First-principles data

r2SCAN predicts that rhombohedral La3Rh7Sn2 in R-3m has a states at the Fermi level per eV per atom of its element (La 5d) of 0.70, a states at the Fermi level per eV per atom of its element (La 4f) of 0.098, a states at the Fermi level per eV per atom of its element (Rh 4d) of 0.98, a states at the Fermi level per eV per atom of its element (Sn 5s) of 0.049 and a states at the Fermi level per eV per atom of its element (Sn 5p) of 0.60.
r2SCAN predicts that tetragonal Y2CuZn in P4/mmm has a plasma frequency of 4.12 eV, a rms Fermi velocity of 4.52 ×10⁵ m/s, a resistivity times mean free path of 13.6 ×10⁻¹⁶ Ω m², a lowest plasma frequency of 3.95 eV, a highest plasma frequency of 4.21 eV and a resistivity times mean free path along best axis of 13.3 ×10⁻¹⁶ Ω m².
r2SCAN gives ScAu in Pm-3m an interband ε2 (3 eV) of 7.2 and an interband ε2 (5 eV) of 7.2.
r2SCAN+rVV10 gives orthorhombic Na2ThBr6 in Pnnm a distance to the next valence band of 0.00 eV.
r2SCAN predicts that tetragonal TiMnPt6 in P4/mmm has a states at Fermi level with spin-orbit coupling of 0.68 per eV per atom and a cohesive energy with spin-orbit coupling of 5.57 eV/atom.
r2SCAN predicts that monoclinic Ca3Pu2TaN6 in C2/m has a states at the Fermi level per eV per atom of its element (Ca 3d) of 0.098, a states at the Fermi level per eV per atom of its element (Pu 6d) of 0.093, a states at the Fermi level per eV per atom of its element (Pu 5f) of 1.55, a states at the Fermi level per eV per atom of its element (Ta 5d) of 0.15 and a states at the Fermi level per eV per atom of its element (N 2p) of 0.040.
r2SCAN predicts that Chevrel phase NpMo6Se8 in R-3 has a states at the Fermi level per eV per atom of its element (Np 6d) of 0.19, a states at the Fermi level per eV per atom of its element (Np 5f) of 0.26, a states at the Fermi level per eV per atom of its element (Mo 4d) of 0.87 and a states at the Fermi level per eV per atom of its element (Se 4p) of 0.29.
r2SCAN+U gives orthorhombic MnPd3O6 in Cmmm an elastic constant (C44) of 29.7 GPa, an elastic constant (C55) of 60.9 GPa and an elastic constant (C66) of 101 GPa.
r2SCAN predicts that Hf6GeBi2 in P-62m has an electrons per atom (filled shells, Hf 5d) of 3.2, a band centre from the Fermi level (filled shells, Hf 5d) of -2.31 eV, an electrons per atom (filled shells, Ge 4s) of 1.2, a band centre from the Fermi level (filled shells, Ge 4s) of -10.04 eV, an electrons per atom (filled shells, Ge 4p) of 3.0 and a band centre from the Fermi level (filled shells, Ge 4p) of -3.92 eV.
r2SCAN gives orthorhombic LaPdGa2Ge in Imm2 a states at the Fermi level per eV per atom of its element (Ge 4p) of 0.13.
r2SCAN predicts that orthorhombic Ta2Nb3B6 in Cmmm has a resistivity times mean free path along worst axis of 14.7 ×10⁻¹⁶ Ω m².
r2SCAN gives hexagonal Mg2MnNi3 in P6_3/mmc a site moments (Mg) of -0.07 μB, a site moments (Mn) of 3.44 μB and a site moments (Ni) of 0.28 μB.